First-principles data

formula  space group  case  method  result  experimental value
orthorhombic ordered CaSe0.25Te0.75  Cmmm  -  SevenNet-l3i5 (machine-learned potential)  lowest optical phonon at the zone centre (negative if imaginary) 48.95 cm⁻¹  -
tetragonal RhPdZnAl  P4mm  at a pressure of 6 GPa  PBEsol  lowest optical phonon at the zone centre (negative if imaginary) 135.2 cm⁻¹  -
orthorhombic Sr2ZnO3  Pnma  under biaxial strain of -1% in the (100) plane  PBEsol  lowest optical phonon at the zone centre (negative if imaginary) 53.93 cm⁻¹; mean electronic relative permittivity 4.171; long-wavelength refractive index (mean over directions) 2.042  -
NaCl-type barium oxide  -  under biaxial strain of +1.2% in the (001) plane  PBEsol  lowest optical phonon at the zone centre (negative if imaginary) 12.00 cm⁻¹; mean electronic relative permittivity 4.268; long-wavelength refractive index (mean over directions) 2.066; birefringence (extraordinary less ordinary index) 0.014  unstrained BaO (Fm-3m): refractive index 1.98 (at 589 nm, made by fusion); unstrained BaO (rock-salt, Fm-3m): electronic permittivity 3.8
orthorhombic AuBiOSe  Cmme  lattice parameters set to AuBiOS values  r2SCAN  lowest optical phonon at the zone centre (negative if imaginary) 17.87 cm⁻¹  -
triclinic ZnCuP2O7  P1  -  PBEsol  lowest optical phonon at the zone centre (negative if imaginary) 78.88 cm⁻¹  -
tetragonal ScCoFeGe2  I-4m2  (001)-plane biaxial strain: -2.25%, cell clamped out of plane  HSE06  lowest optical phonon at the zone centre (negative if imaginary) 152.9 cm⁻¹  -
trigonal In3GaAl2As6  P3m1  -  MACE-MPA-0 (machine-learned potential)  lowest optical phonon at the zone centre (negative if imaginary) 28.76 cm⁻¹  -